Computed values

With r²SCAN, we obtain for a (0001)-oriented Nb$_{6}$ScMgLiO$_{11}$ surface (P3m1, #156) (remark: may be polar) a surface energy γ of 1.61 J m-2.
Calculations on a (10-12)-oriented InY$_{4}$N$_{3}$ surface (P6$_{3}$/mmc, #194) with r²SCAN yield a surface energy γ of 1.41 J m-2.
Calculations on the (10-11) facet of SrVTeO6 (P312, No. 149) with r²SCAN (remark: may be polar) yield a surface energy γ of 0.61 J m-2.
With r²SCAN, we obtain for the (01-12) surface of Ti4ON (P-3m1) a surface energy γ of 1.87 J m-2.
Calculations on a (11-20)-oriented ThSrO$_{3}$ surface (R3c, #161) with r²SCAN yield a surface energy γ of 1.03 J m-2.
Calculations on a (20-23)-oriented WHf$_{2}$C$_{3}$ surface (P6$_{3}$/mmc, #194) with r²SCAN yield a surface energy γ of 3.00 J m-2.
Calculations on a (110)-oriented Ca$_{3}$Cs$_{4}$I$_{10}$ surface (I4/mmm, #139) with r²SCAN+rVV10 yield a surface energy γ of 0.26 J m-2.
With r²SCAN, we obtain for a (211)-oriented Pt$_{3}$Fe$_{13}$ surface (Amm2, #38) a surface energy γ of 2.31 J m-2.